First-principles data

r²SCAN ΔSCF on r²SCAN+rVV10 geometries gives a C atom (in C4H10AlO; bonded to 3 H and C; one of 2 alike) of the adsorbed product of the step O-H* + AlMe2(OiPr) → O-AlMe(OiPr)* + CH4 on amorphous SiO2 bearing 4.1 OH groups per square nanometer (adsorption density 0.69 nm⁻²) (remark: not checked against measurements; one small patch, and a learned potential made the glass; the surface is metastable, as it has a lower form; the product may have lower forms) a chemical shift of the C 1s binding energy against C with 3 H and one C as neighbours in the free AlMe2(OiPr) molecule of -0.19 eV, an initial-state part of the C 1s shift (relative to C bonded to 3 H and C in gaseous AlMe2(OiPr)) of 0.32 eV and a ΔBE_fs(C 1s) relative to C bonded to 3 H and C in gas-phase AlMe2(OiPr) of -0.51 eV.